Calculated properties

- V_Ga–2H near the a-HfO2/a-InGa3Zn2O8 interface, 3.0 Å into the amorphous InGa3Zn2O8 from interface 1: HISS (remark: one site in one model; the passivant doesn't stay bonded at the defect; includes a wider rearrangement of the stack; an unsure charge correction; the same calculation in HSE06 missed its lab check) E_t − E_v (+2/-1), a-InGa3Zn2O8 2.32 eV
- O vacancy with 2 N in place of 2 O beside it near the interface of amorphous Al2O3 on amorphous InGa3Zn2O8, 0.7 Å into the amorphous Al2O3 from interface 1: DFT-HSE06 (remark: one site in one model; the glass itself may hold the carrier; includes a wider rearrangement of the stack; this method missed its lab check) E_t − E_v (+2/0), a-InGa3Zn2O8 2.18 eV